{"formula": "hexagonal KZnN", "sg": "P6₃/mmc, hexagonal", "xc": "r2SCAN", "magnetic moment [μB/atom]": 0.00}
{"formula": "rhombohedral Tl₃Ni₂MnCl₉", "sg": "R3̄m, rhombohedral", "xc": "r2SCAN+U+rVV10", "formation energy [eV/atom]": -1.21}
{"formula": "tetragonal Ba₄Zn₂Ta₂O₁₁", "sg": "I4/mmm, tetragonal", "xc": "HSE06", "calculated least direct gap [eV]": 4.56}
{"formula": "hexagonal pentatantalum trisilicide", "xc": "PBE", "magnetic moment [μB/atom]": 0.00}
{"formula": "monoclinic CoMnO(AsO₄)", "sg": "C2/c, monoclinic", "xc": "r2SCAN+U", "spin polarisation of a current along its best direction [%]": 0.0, "largest altermagnetic splitting [eV]": 0.00, "mean altermagnetic splitting [eV]": 0.000, "lead of the best altermagnetic order over the best other [meV per magnetic atom]": -11.6}
{"formula": "tetragonal RbHgCl₃", "sg": "P4/mmm, tetragonal", "xc": "r2SCAN+rVV10", "volume [Å³/atom]": 27.5}
{"formula": "hexagonal CeOF₂", "sg": "P6₃/mmc, hexagonal", "xc": "r2SCAN", "magnetic moment [μB/atom]": 0.00}
{"formula": "MnP-type FeAs", "sg": "Pnma", "experiment": "ordered moment 0.5 μB (MnP type, for Fe, double helix magnetic order)", "xc": "r2SCAN", "largest atomic moment [μB]": 2.02, "magnetisation [T]": 0.00, "size of the spin polarisation at Fermi level [%]": 0.0, "lead of parallel spins over the best other order [meV per magnetic atom]": -148.4}
{"formula": "rhombohedral erbium chloride", "sg": "R3̄c, rhombohedral", "xc": "r2SCAN", "remark": "4f moments left out", "magnetic moment [μB/atom]": 0.00}
{"formula": "Sc4C3", "sg": "I-43d", "xc": "r2SCAN", "magnetic moment [μB/atom]": 0.00}
{"formula": "tetragonal Zn₂AlPN₄", "sg": "I4̄2m, tetragonal", "xc": "r2SCANh", "magnetic moment [μB/atom]": 0.00}
{"formula": "hexagonal BaPoO₃", "sg": "P6₃mc, hexagonal", "xc": "r2SCAN", "formation energy [eV/atom]": -1.78}